Calculated properties

At the HISS level, P(Si)–H(i) in β-silicon nitride (net spin moment: 1 μB for charge -1, 0 μB for charge -2) (remark: it has rearranged away from the named sites; one charge is never the lowest (negative U); this method missed its lab check) shows a transition level above valence band (-1/-2) of 4.72 eV and a transition level below conduction band (-1/-2) of 1.91 eV.
At the DFT (r2SCAN) level, O(i)–O(i) in m-hafnium dioxide (ground-state structure at each charge state q) (remark: not checked against measurements) shows a transition level above valence band (+2/+1) of 0.22 eV, a pressure coefficient of the transition level's height above the valence band (+2/+1) of 4 meV/GPa and a pressure coefficient of the transition level's depth below the conduction band (+2/+1) of 2 meV/GPa.
According to DD-r2SCAN, B(i) in 4H-silicon carbide (μ_tot(q = +1) = 0 μB, μ_tot(q = 0) = 1 μB, q = +1 in a metastable atomic configuration) (remark: one charge is never the lowest (negative U)) has a transition level above valence band (+1/0) of 2.13 eV and a transition level below conduction band (+1/0) of 1.37 eV.
At the hybrid DFT (HSE06) level, Mn(i) in baddeleyite (zirconium oxide) (remark: a lower state may be missing; less sure for a partly filled d or f shell; the host's gap may be too narrow; this method missed its lab check) shows a transition level above valence band (+3/+2) of 2.32 eV, a transition level below conduction band (+3/+2) of 2.95 eV, a transition level above valence band (+2/+1) of 4.03 eV and a transition level below conduction band (+2/+1) of 1.24 eV.
At the r2SCAN+rVV10 with HSE06 band edges level, Li(Mo) in molybdenite (molybdenum(IV) sulfide) (P63/mmc) (remark: a charge may not be stable; a lower state may be missing; an unsure finite-size correction) shows a transition level above valence band (-2/-3) of 1.44 eV and a transition level below conduction band (-2/-3) of 0.03 eV.
At the DD-RSH-CAM level, Si(O) in α-gallia (remark: a charge may not be stable; the host's gap may be too wide) shows a transition level above valence band (0/-2) of 5.57 eV and a transition level below conduction band (0/-2) of 0.33 eV.